DFT results

| formula | space group | method | result |
|---|---|---|---|
| Ag2CdBr2Cl2 | Pmn21 | r2SCAN+rVV10 | field gradient Vzz (Ag) -5.73 ×10²¹ V/m²; field gradient's asymmetry (Ag) 0.96; field gradient Vzz (Cd) -2.75 ×10²¹ V/m²; field gradient's asymmetry (Cd) 0.27; field gradient Vzz (Cl) -8.69 ×10²¹ V/m²; field gradient's asymmetry (Cl) 0.51 |
| Ba₃Al | Cmcm | r²SCAN | field gradient Vzz (Al) 2.24 ×10²¹ V/m²; field gradient's asymmetry (Al) 0.37; quadrupole coupling size (Al) 7.94 MHz; highest NQR line (Al) 2.32 MHz |
| Ag₂HgSiSe₃S | Cm | r2SCAN+rVV10 | field gradient Vzz (Ag) -8.17 ×10²¹ V/m²; field gradient's asymmetry (Ag) 0.53; field gradient Vzz (Si) -1.56 ×10²¹ V/m²; field gradient's asymmetry (Si) 0.09; field gradient Vzz (S) 9.73 ×10²¹ V/m²; field gradient's asymmetry (S) 0.34 |
| RbLi2Au2Sb2 | R-3m | r2SCAN+rVV10 | field gradient Vzz (Rb) -1.62 ×10²¹ V/m²; field gradient's asymmetry (Rb) 0.00; quadrupole coupling size (Rb) 5.23 MHz; highest NQR line (Rb) 2.61 MHz; field gradient Vzz (Li) 0.02 ×10²¹ V/m²; field gradient Vzz (Sb) -26.3 ×10²¹ V/m² |
| Ca₅Rh₂ | C2/c | r²SCAN | field gradient Vzz (Rh) 2.50 ×10²¹ V/m²; field gradient's asymmetry (Rh) 0.33 |
| MoOF | P3m1 | r2SCAN+U+rVV10 | field gradient Vzz (Mo) 5.22 ×10²¹ V/m²; field gradient's asymmetry (Mo) 0.00; quadrupole coupling size (Mo) 2.78 MHz; highest NQR line (Mo) 0.833 MHz; field gradient Vzz (O) -6.32 ×10²¹ V/m²; field gradient's asymmetry (O) 0.00 |
| CsRb₂Ca₂Br₇ | I4/mmm | r2SCAN+rVV10 | field gradient Vzz (Cs) 1.13 ×10²¹ V/m²; field gradient's asymmetry (Cs) 0.00; quadrupole coupling size (Cs) 0.093 MHz; highest NQR line (Cs) 0.020 MHz; field gradient Vzz (Rb) -2.17 ×10²¹ V/m²; field gradient's asymmetry (Rb) 0.00 |
| MnSbS2Br | C2/m | r2SCAN+rVV10 | field gradient Vzz (Sb) -20.6 ×10²¹ V/m²; field gradient's asymmetry (Sb) 0.12; quadrupole coupling size (Sb) 270 MHz; highest NQR line (Sb) 80.8 MHz; field gradient Vzz (Br) -11.0 ×10²¹ V/m²; field gradient's asymmetry (Br) 0.07 |
| K₂MgPt₂O₆ | C2/m | r²SCAN | field gradient Vzz (K) -4.56 ×10²¹ V/m²; field gradient's asymmetry (K) 0.01; quadrupole coupling size (K) 6.64 MHz; highest NQR line (K) 3.32 MHz; field gradient Vzz (Mg) 1.44 ×10²¹ V/m²; field gradient's asymmetry (Mg) 0.04 |
| CdInPSe | R3m | r2SCAN+rVV10 | field gradient Vzz (Cd) -7.65 ×10²¹ V/m²; field gradient's asymmetry (Cd) 0.00; field gradient Vzz (In) 9.56 ×10²¹ V/m²; field gradient's asymmetry (In) 0.00; quadrupole coupling size (In) 179 MHz; highest NQR line (In) 29.8 MHz |
| Sc3Nb2WC6 | C2/m | r²SCAN | field gradient Vzz (Nb) -5.09 ×10²¹ V/m²; field gradient's asymmetry (Nb) 0.01; quadrupole coupling size (Nb) 39.4 MHz; highest NQR line (Nb) 6.56 MHz; field gradient Vzz (W) -9.97 ×10²¹ V/m²; field gradient's asymmetry (W) 0.01 |
| ordered Ba₀.₈Ca₀.₂Cl₂ | R3̄m | r2SCAN+rVV10 | field gradient Vzz (Ca) -1.62 ×10²¹ V/m²; field gradient's asymmetry (Ca) 0.00; quadrupole coupling size (Ca) 1.60 MHz; highest NQR line (Ca) 0.342 MHz |